Simulation summary

r²SCAN run on LiVN2 [Pna21] finished: binding energy of a hydrogen-like donor = 62.1 meV, orbital radius of a hydrogen-like donor = 5.3 Å, static permittivity that screens a point charge = 21.3